Computed values

Formula	Symmetry	Case	Method	Remark	Result
polar orthorhombic (Pca21) HfO2 with Ni on 3.12% of the cation sites and compensating vacancies on 1.56% of the O sites	-	stress-free, one quasi-random Hf31NiO63 cell, uniform polarization reversal through the tetragonal structure	GGA-PBEsol	the same calculation in r2SCAN+rVV10 missed its lab check; the tetragonal structure is distorted; real films switch at far lower fields	intrinsic coercive field from the path's steepest slope (forward) 24.7 MV/cm; intrinsic coercive field from the path's steepest slope (backward) 13.1 MV/cm
cubic Sc2O3	#206	Sc vacancy defect, charge -3, on the Sc site with 6 O at 2.12 Å, atom: O with 3 Sc at 1.97 to 2.08 Å, 2.4 Å from the defect	HSE06 ΔSCF on r2SCAN geometries	such values missed their lab check	core-level O 1s binding-energy shift (relative to the perfect crystal) -1.47 eV
Mo2N	#141	Ru impurity, rich limits set by the pure elements or spontaneous vacancies, ignoring other compounds	r²SCAN	this method missed its lab check; the host's order may not be its lowest; the perfect host can distort, which makes this less sure; may not be converged with the cell's size; this route is in doubt	equilibrium activation energy of diffusion by Mo vacancies, from its most stable site (Mo-rich) 2.37 eV; equilibrium activation energy of diffusion by Mo vacancies, from its most stable site (N-rich) 2.35 eV
two-atom system of uncharged Sr and Zr in free space	-	lowest electronic state found, relative to the separate atoms	scalar-relativistic r2SCAN	not checked against measurements	interaction energy (0.3 Å apart) 9486.4 eV; interaction energy (0.35 Å apart) 6328.9 eV; interaction energy (0.4 Å apart) 4443.9 eV; interaction energy (0.45 Å apart) 3242.9 eV; interaction energy (0.5 Å apart) 2320.8 eV; interaction energy (0.6 Å apart) 1263.1 eV
transition state of the gas-phase insertion MoH2Cp2 + SiH2 → MoH(SiH3)Cp2	-	singlet path	ωB97X-D3(BJ)	-	magnitude of the imaginary frequency 720 cm-1; total Hirshfeld charge on the first reactant's atoms 0.35 e
AlB2-type TaB2	#191	r2SCAN structure	LAK + Boltzmann transport with a constant mean free path	the same calculation in r2SCAN missed its lab check	ordinary weak-field Hall coefficient at 295 K (negative if electron-like) (field along a) -1.20 ×10⁻¹⁰ m³/C; ordinary weak-field Hall coefficient at 295 K (negative if electron-like) (field along c) -0.944 ×10⁻¹⁰ m³/C; ordinary weak-field Hall coefficient at 295 K (negative if electron-like) (averaged over directions) -1.12 ×10⁻¹⁰ m³/C
CCCCHO* + O* -> CCCCO* + OH* on Ru (10-11)	-	-	r2SCAN+rVV10//rev-vdW-DF2	the same calculation in rev-vdW-DF2 missed its lab check	activation barrier from the separately adsorbed reactants 2.15 eV
P42/nmc tetragonal Hf0.5Zr0.5O2 containing 18.8% silicon on the metal sites	-	stress-free, one quasi-random Hf13Zr13Si6O64 cell	r2SCAN+rVV10	this method missed its lab check; the tetragonal cell is distorted, and is tetragonal only on average; the cell is held, and may deform if free	mean static permittivity (at fixed strain) 24.8; lowest principal static permittivity (at fixed strain) 19.1; middle principal static permittivity (at fixed strain) 22.6; highest principal static permittivity (at fixed strain) 32.9
gas-phase reaction HfCpCl3 + SiH(OSiH3)3 → HfHCl3 + Si(OSiH3)3(cyclo[CHCHCHCHCH])	-	second reactant: a molecular model of a hydride; surface modeled: silica	ωB97X-D3(BJ)	-	reaction entropy at 298 K and 1 bar -1.9 J/(mol K); zero-point contribution to the reaction enthalpy -8.1 kJ/mol
amorphous form of InGaZnO4	-	Zn atom (bonded to 4 O at 1.91 to 2.03 Å), defect-free, quenched sample 6	LAK on r2SCAN geometries	such values missed their lab check; a learned potential made the glass	quadrupole coupling C_Q of ⁶⁷Zn 20.9 MHz
adsorbed SiH3Cl on the Ni/Si-terminated (111) surface of NiSi at a cyclopentadienyl precoverage of 1.9 nm⁻²	-	1.54 nm² cell	r2SCAN+rVV10//rev-vdW-DF2	the same calculation in rev-vdW-DF2 missed its lab check on clean surfaces; an adsorbed state may be short-lived; the clean surface's cell may differ in width	change in adsorption energy from the clean surface (positive if weaker) -0.08 eV
Mn substituting for Mo adjacent to V_Te in free-standing monolayer 2H-MoTe2	-	-	rev-vdW-DF2	not checked against measurements	formation energy when neutral (from α-Mn, bcc Mo and solid Te) 3.11 eV
P21/c HfO2 with 18.8% of the cations replaced by Cr, charge-balanced by O vacancies at 4.69% site concentration	-	stress-free, one quasi-random Hf26Cr6O61 cell	r²SCAN	not checked against measurements	theoretical band gap (counting any defect levels) 1.8 eV
the gas-phase reaction HfMe4 + H2S → HfMe3(SH) + CH4	-	-	transition-state theory on CCSD(T)//PBE0-D3(BJ)	not checked against measurements; the barrier from the reactants' complex may be much higher	log10 of the rate per molecule in s⁻¹ under 100 Pa of the co-reactant (200 °C) 0.0; log10 of the rate per molecule in s⁻¹ under 100 Pa of the co-reactant (300 °C) 0.6; log10 of the rate per molecule in s⁻¹ under 100 Pa of the co-reactant (400 °C) 1.0
porous methylated silica glass (SiCOH) containing two CH3 groups per three Si (modeled by Si27C18O45H54)	-	reaction Si-CH3 + NH3 → Si-NH2 + CH4 of one molecule with one Si-CH3 bond, at one 1.83 Å bond picked as typical, with the attacked Si bonded to 3 O and 1 C, and the leaving C to 3 H and 1 Si at angles of 110°, 110° and 112° to the bond	transition-state theory on r2SCAN+rVV10	not checked against measurements; the glass is a bond-switching model; may be several orders of magnitude too high; no tunnelling or back reaction	log10 of the rate constant in s⁻¹ (once the molecule is beside the bond, 25 °C) -26.4; log10 of the rate per bond in s⁻¹ (in equilibrium with the gas at 1 bar, 25 °C) -27.4
α-cristobalite SiO2(101) with 2.4 OSiMe3 and 2.4 OH per nm²	-	recoil ejection of CH3 from the surface, kick along the outward normal to the group CH3 as a whole, which has 1 C-Si bond to the surface and whose C lies 1.00 Å below the highest atom, 1.63 nm² cell at 0 K, one trajectory after a recoil of 5.055 eV	r2SCAN molecular dynamics	-	magnetic moment within the CH3's atomic spheres (at 6.68 fs) 0.00 μB; magnetic moment within the CH3's atomic spheres (at 14.52 fs) 0.00 μB; magnetic moment within the CH3's atomic spheres (at 24.44 fs) 0.00 μB; magnetic moment within the CH3's atomic spheres (at 39.26 fs) 0.37 μB; magnetic moment within the CH3's atomic spheres (at 58.76 fs) 0.43 μB; magnetic moment within the CH3's atomic spheres (at 82.76 fs) 0.45 μB